DFT results

Within rev-vdW-DF2//r²SCAN+rVV10, the reaction HfCp(NMe2)3 → Hf(C5H5)(NMe2)2* + NMe2* (opening one of the surface's Si-O bonds; HfCp(NMe2)3 = (cyclopentadienyl)tris(dimethylamido)hafnium) on amorphous SiO2 with 4.1 Si-CH3 groups/nm² (1.45 nm² cell) (remark: r2SCAN+rVV10 missed its lab check on barriers; an unconfirmed saddle; may include the release of crowding strain; one patch of a glass that a learned potential made; the slab may have a lower form) is found to have an activation barrier (from the adsorbed state) of 1.15 eV and a transition-state energy (relative to the separated reactants) of 0.45 eV. the aqueous cleavage of the Si-O bond of SiF3-OSi(OH)3 (a cluster model of SiO2) by water (helped by H3PO4) (3 further explicit waters, etchant at 1 mol/L, associative path) was studied in LC-ωPBE-D3(BJ)/SMD//B3LYP-D4 (remark: this method missed its lab check), where its Gibbs energy barrier at 25 °C (largest rise from the reactants or any minimum reached first) equals 40.7 kJ/mol and its log10 of the Eyring rate per bond in s⁻¹ (25 °C, 1 mol/L of etchant) equals 5.7. Within LDA, wurtzite ZnO with Sr on 25% of the cation sites (stress-free, one quasi-random Zn36Sr12O48 cell) (remark: not checked against measurements) is found to have a longitudinal sound speed along c at open circuit of 5.52 km/s. the aqueous cleavage of the Si-N bond of Si(CH3)(NH2)2-NHSiH3 (a cluster model of SiCN) by HF with H3O⁺ (3 further explicit waters, etchant at 1 mol/L, its parts already together, associative path) was studied in PBE0-D3(BJ)/SMD//B3LYP-D4 (remark: this method missed its lab check; the change with temperature is unreliable; probably overstates the barrier, as another protonated group would leave first; another path, with a much lower barrier, may be taken instead; ωB97M-V's Si-N barriers are far below those from measured etch rates), where its log10 of the Eyring rate per bond in s⁻¹ (80 °C, 1 mol/L of preassociated etchant) equals 6.2. Al-adsorbed Si-terminated CoSi2(111) surface of the fluorite phase, 1 Al atom per cell (cut with its top layer 0.77 Å above the next (Co) layer, 147 Å² surface cell) was studied in r2SCAN, where its mean Co-Al bond length between added atoms and the substrate equals 2.57 Å and its mean Si-Al bond length between added atoms and the substrate equals 2.48 Å. Within r2SCAN, a dangling bond on a Si atom back-bonded to three Si atoms, with H added, near the interface between SiO2 and Si(001) (0.8 Å into the Si from interface 2) (remark: one site in one model; this method missed its lab check) is found to have a Si-H bond length (charge state 0) of 1.484 Å, a harmonic Si-H stretch wavenumber (charge state 0) of 2217 cm-1, an anharmonic Si-H stretch wavenumber (charge state 0) of 2152 cm-1, a harmonic Si-D stretch wavenumber (charge state 0) of 1595 cm-1 and an anharmonic Si-D stretch wavenumber (charge state 0) of 1561 cm-1. Within DD-r²SCAN, the point defect N_i in beta-gallium oxide (net spin 1 μB at charge +2 and 2 μB at charge +1, in a metastable form at charge +2) (remark: the host also self-traps holes; such values missed their lab check) is found to have a vertical emission energy if radiative (hole capture at charge +1) of 0.13 eV and a vertical photoionization energy (hole release from charge +2) of 3.76 eV. An O atom (bonded to 2 Al at 1.67 to 1.70 Å with an angle of 149°; 5.4 Å into the amorphous Al2O3 from the electrode's outer plane) in a stack of amorphous Al2O3 film between (110)-oriented molybdenum electrodes was studied in r²SCAN ΔSCF (remark: atoms' shifts narrowly missed their lab check; one small model of the interface; the stack has a lower, rebuilt form; the shift's zero is unsure by a few tenths of an eV), where its core-level O 1s binding-energy shift (relative to the mean line 3 to 5.5 Å from the metal in the amorphous Al2O3) equals -0.73 eV. Within r²SCAN+rVV10, Ni_6/WC(0001)-W (clean surface, W-terminated) (unreacted with the surface) (remark: this method missed its lab check; a larger cell may hold a lower, longer shape) is found to have an energy of the heaped or upright form less the flat-lying form of 1.50 eV. a surface Si vacancy on Si-terminated IrSi(011) (MnP structure) (ideal cut, lowest-energy termination) was studied in r2SCAN (remark: not checked against measurements; the perfect crystal would probably distort at 0 K; the crystal distorts easily, so it may depend on the cell; may not be converged with the cell's size), where its effective formation energy (against the bulk, stoichiometric crystal at 300 °C) equals 1.14 eV. the gas-phase dissociative electron attachment e⁻ + AsH2(SMe) → AsH2 + SMe⁻ was studied in B2GP-PLYP-D3(BJ)//ωB97X-D3(BJ) (remark: not checked against measurements), where its thermochemical threshold energy at 0 K equals 0.69 eV. Within r2SCAN, the point defect Ga_Si in β-silicon nitride is found to have a Bader charge of the Ga atom (defect charge 0) of 1.78 e and a Bader charge of the Ga atom (defect charge -1) of 1.78 e. An inhibitor layer of CF3C2H4SH (bound by CF3C2H4SH → C3H4SF3* + ½ H2) on bare Mo(110) (1.54 nm² cell) was studied in optB88-vdW//r²SCAN+rVV10 (remark: r2SCAN+rVV10 missed its lab check on layers' densities and losses; its electronic state is in doubt), where its saturation coverage (until sites run out or further molecules gain over 1.8 eV less than the first) equals 5.9 molecules per nm². Within HISS, the point defect Pt_Ge in diamond-cubic germanium (net spin 1 μB at charge +1 and 0 μB at charge 0) (remark: the spin is unsure; such barriers missed their lab check, and real ones can be far lower) is found to have a Marcus capture barrier (electron capture at charge +1) of 1.43 eV and a Marcus capture barrier (hole capture at charge 0) of 0.00 eV. adsorbed H2 + adsorbed O → adsorbed OH + adsorbed H over W(110) was studied in optB88-vdW//rev-vdW-DF2 (remark: the same calculation in rev-vdW-DF2 missed its lab check), where its activation barrier from the separately adsorbed reactants equals 1.05 eV. Within PBE0-D3(BJ)//ωB97X-D3(BJ), electron-attachment-induced CF3 loss from gas-phase Ga(CF3)2 giving Ga(CF3)⁻ (remark: not checked against measurements) is found to have a thermochemical threshold energy at 0 K of 0.45 eV. Within HSE06 on r²SCAN geometries, Al diffusing by the vacancy mechanism in cubic TiN (titanium nitride) in No. 225 (on Ti's site, paired with a vacancy of Ti) (remark: not checked against measurements; a hybrid on so coarse a k-mesh is unreliable in a metal; activation energies built on it missed their lab check) is found to have a migration barrier (in all three dimensions) of 3.74 eV. Within HISS, missing O atom with H added, near the boundary of amorphous HfO2 on amorphous In2O3 (2.4 Å into the amorphous In2O3 from interface 1) (remark: one site in one model; a lower structure may be missing; the passivant doesn't stay bonded at the defect; includes a wider rearrangement of the stack; not checked against measurements) is found to have a passivation reaction energy (negative if exothermic) exchanging atoms with H2 molecules (Fermi level at mid-gap of amorphous In2O3) of -1.90 eV. Within ωB97M-V/SMD//B3LYP-D4 with no outer waters, the [Fe(NH3)3(H2O)3]2+ cation in aqueous media (octahedral, quintet) is found to have a HOMO energy of -8.558 eV, a LUMO energy (may be a diffuse state) of 0.477 eV, a continuum solvation energy of -827.7 kJ/mol and a dipole moment (about the center of mass) of 1.91 D. Within harmonic transition-state theory on r²SCAN+rVV10//rev-vdW-DF2, NH3* dissociation to NH2* + H* on O/Ru(0001) with 7.9 O atoms/nm² (1.02 nm² cell) (remark: the same calculation in rev-vdW-DF2 missed its lab check on clean surfaces' barriers) is found to have a log10 of the forward rate constant in s⁻¹ (200 °C) of -4.4, a log10 of the forward rate constant in s⁻¹ (300 °C) of -1.2, a log10 of the forward rate constant in s⁻¹ (400 °C) of 1.0, a log10 of the backward rate constant in s⁻¹ (300 °C, per site at unit coverages) of 4.9 and a log10 of the reaction probability per collision from the gas (300 °C, if the layer doesn't block it) of -4.3. the abstraction reaction Al(CH3)2Cl + SiH3 → Al(CH3)2 + SiH3Cl in the gas phase was studied in ωB97M-V on a saddle from the learned potential OrbMol-v2 (remark: not checked against measurements; DFT didn't confirm this saddle), where its transition-state electronic energy relative to the separated reactants (doublet path) equals 41.5 kJ/mol. A Ga atom (bonded to 4 O; to 5 O without the defect; 2.93 Å from the defect) at an O vacancy (charge +2; the missing O was bonded to 1 Ga and 3 Zn; nearest metals Zn at 2.1 Å, Zn at 2.6 Å, Zn at 2.7 Å, Ga at 2.9 Å and In at 3.5 Å) in a-InGaZnO4 was studied in LAK on r²SCAN geometries (remark: such values missed their lab check; a learned potential made the glass), where its quadrupole coupling C_Q of ⁷¹Ga equals -25.6 MHz. Within r²SCAN+rVV10, a surface O atom (bonded to H and Hf, and to Ta of the adsorbate; 0.1 Å above the adsorbate-free surface's top heavy atom) beside intact adsorbed Ta(NMe2)5 on surface-hydroxylated m-HfO2(-111) (2.3 OH_t and 2.3 OH_br per nm²) (coverage 0.76 per nm²) (remark: at best metastable, as a reacted form is lower) is found to have a bond length O-H of 0.97 Å, a bond length O-Hf of 2.09 Å and a bond length O-Ta (to the adsorbate) of 2.29 Å. the nickel–ruthenium neutral-atom pair in isolation (lowest electronic state found, head-on collision, by centre-of-mass energy) was studied in scalar-relativistic CCSD(T) (remark: not checked against measurements; less sure, as one determinant describes the pair poorly), where its distance of closest approach (at 30 eV) equals 1.253 Å, its distance of closest approach (at 100 eV) equals 1.020 Å and its distance of closest approach (at 300 eV) equals 0.807 Å. Within HSE06 on r²SCAN geometries, slip by 1/3[-12-10] on the (10-10) plane in hexagonal ZnS (zinc sulfide) in No. 186 (between atomic planes 2.20 Å apart) (remark: not checked against measurements) is found to have a unstable stacking fault energy (relaxed only along the normal) of 890 mJ/m². The etch step (*Si)2(*SiH)Si(OH) + H2O(g) + H2O(g) → (*Si)(*SiH)Si(OH)2 + *SiH + H2O(g) (H2O breaking the Si-Si back bond, with a second H2O as the proton's relay) on Si(100)-(2×1), with one OH and one H on each dimer, and every OH on the same side of the row (1.18 nm² cell) was studied in ωB97M-V//r²SCAN+rVV10 with a CCSD(T) cluster correction (remark: r2SCAN+rVV10 missed its lab check on barriers; a higher saddle may lie on the way), where its activation barrier (from the adsorbed state) equals 1.93 eV, its transition-state energy (relative to the separated reactants) equals 0.73 eV and its reverse barrier (from the adsorbed products) equals 1.65 eV. the gas-phase dissociative ionization e⁻ + CH2NMe2 → NMe2⁺ + CH2 + 2 e⁻ (parent molecule: dimethylaminomethyl radical) was studied in B2GP-PLYP-D3(BJ)//ωB97X-D3(BJ) (remark: not checked against measurements; a ground state's spin is unsure; the ion is taken intact, though it has a lower isomer), where its thermochemical threshold energy at 0 K equals 12.88 eV. C2/m β-Ga2O3 with 4.17% Mo-for-Ga substitution (1.6×10²¹ dopants per cm³) (periodic array of neutral dopants, site beside 6 O, at the undoped r2SCAN lattice, no spin-orbit coupling) was studied in r2SCAN (remark: not checked against measurements), where its calculated mean energy of the second-lowest majority-spin impurity band in the gap (above the valence band edge) equals 2.71 eV, its calculated bottom of the second-lowest majority-spin impurity band in the gap (above the valence band edge) equals 2.63 eV, its calculated top of the second-lowest majority-spin impurity band in the gap (above the valence band edge) equals 2.77 eV, its filling of the second-lowest majority-spin impurity band in the gap equals 100 %, its share on Mo of the second-lowest majority-spin impurity band in the gap equals 79 % and its share on Mo's neighbors of the second-lowest majority-spin impurity band in the gap equals 14 %. Within r²SCAN-D4//ωB97X-D3(BJ), the gas-phase dissociative electron attachment e⁻ + HfCl2(NEt2) → HfCl(NEt2)⁻ + Cl (remark: not checked against measurements) is found to have a thermochemical threshold energy at 0 K of 4.87 eV. Within LC-ωPBE-D3(BJ)/SMD//B3LYP-D4, H3O⁺-mediated Si–C bond hydrolysis in Si(OH)F2–CH3 (low-k SiCOH cluster model) in aqueous solution (3 further explicit waters, etchant at 1 mol/L, associative path) (remark: this method missed its lab check; probably too high, as the hydronium must stay beside the bond) is found to have a Gibbs energy barrier at 25 °C (largest rise from the reactants or any minimum reached first) of 188.3 kJ/mol and a log10 of the Eyring rate per bond in s⁻¹ (25 °C, 1 mol/L of etchant) of -20.2. A Ga atom (bonded to 4 O; 3.32 Å from the defect) at interstitial H (charge -1; as H on metal; nearest metals Zn at 1.6 Å, Zn at 1.8 Å, Zn at 2.6 Å, Ga at 2.9 Å and Zn at 3.2 Å) in gallium zinc oxide (amorphous, 1 Ga per 5 Zn) was studied in HSE06 on r²SCAN geometries (remark: such values missed their lab check; a learned potential made the glass; usually not the lowest form at this charge), where its quadrupole coupling C_Q of ⁷¹Ga equals -13.4 MHz. Within r²SCAN+rVV10, Zn-Sn co-doped wurtzite AlN with 4.17% Zn and 4.17% Sn on the cation sites (stress-free, one quasi-random Al44Zn2Sn2N48 cell) is found to have a longitudinal sound speed along c at open circuit of 10.49 km/s.